Be1 Cd3 Se4 (P-43m), point defect V<sub>Cd</sub>
functional: DFT-HSE06
remark: further charges may be stable
(+2/0) defect level above the top of the valence band: 0.52 eV
(+2/0) defect level below the bottom of the conduction band: 1.60 eV
(0/-2) defect level above the top of the valence band: 1.02 eV
(0/-2) defect level below the bottom of the conduction band: 1.10 eV

Sr2CaBN3 (P4/mmm), C on N's site, site 2h at 0.5 0.5 0.34, in the growth that favours it most
functional: r2SCAN with HSE06 band edges
formation energy in the 0 charge state with the Fermi level at the valence band maximum: 2.23 eV
formation energy in the -1 charge state with the Fermi level at the valence band maximum: 2.23 eV

Ag1 F6 Ga1 Mg1 (P-31c), point defect Sr<sub>Ag</sub>, in the growth that favours it most
functional: r2SCAN with HSE06 band edges
remark: further charges may be stable
formation energy in the +1 charge state with the Fermi level at the valence band maximum: -1.33 eV
formation energy in the -1 charge state with the Fermi level at the valence band maximum: 6.75 eV

Ga1 Nb2 Rh2 Sb1 (101) (I-42d), outermost layer half a layer of Rh, subsurface NbSb, Rh and NbGa, from the bulk band edges
functional: DFT-HSE06
electron affinity (EA): 3.62 eV

As4 Ga2 Mg1 Si1 (I-42m), point defect C<sub>As</sub>, in the growth that favours it most
functional: r2SCAN with HSE06 band edges
remark: further charges may be stable
formation energy (E<sub>F</sub> = E<sub>g</sub>/2): 2.48 eV

Al2 Ga1 Sb3 (Cc), point defect O<sub>Sb</sub>, site 4a at 0.12 0.25 0.88
functional: r2SCAN+rVV10 with HSE06 band edges
remark: further charges may be stable
full width at half maximum of the emission band at room temperature for electron capture at charge +1: 0.33 eV

S1 Se2 Sr3 (10-12) (P-3m1), outermost layer S1 Se2 Sr3, subsurface S1 Se2 Sr3
functional: r2SCAN+rVV10
vertical relaxation of surface strontium (negative towards the centre of the slab): -0.06 angstrom
vertical relaxation of surface selenium (negative towards the centre of the slab): 0.05 angstrom
vertical relaxation of surface sulfur (negative towards the centre of the slab): -0.06 angstrom

Ag2CuAsSe4 (I-4), Ag vacancy, site 2a at 0 0 0
functional: DFT-HSE06
(0/-1) defect level above the top of the valence band: 0.09 eV
(0/-1) defect level below the bottom of the conduction band: 0.32 eV

Cu2 S3 Si1 Te1 Zn1 (Cm), point defect N<sub>Te</sub>
functional: r2SCAN with HSE06 band edges
(0/-1) defect level above the top of the valence band: 0.11 eV
(0/-1) defect level below the bottom of the conduction band: 1.74 eV

B1 CaTe (210), outermost layer half a layer of CaTe, subsurface CaTe
functional: r2SCAN+rVV10
direction-averaged surface stress (tensile positive): 0.5 N/m

Rh1 Y3 (Pnma), dilute Cr dopant
functional: DFT-r2SCAN
remark: it replaces Rh
solution enthalpy at the solid solubility limit: 0.67 eV
ΔV: 8.7 Å³ per solute atom
impurity magnetic moment: -3.8 Bohr magnetons

gamma-TaON, point defect C<sub>O</sub>, site 4i at 0.36 0 0.79, in the growth that favours it most
functional: r2SCAN with HSE06 band edges
remark: further charges may be stable
formation energy in the -2 charge state with the Fermi level at the valence band maximum: 7.94 eV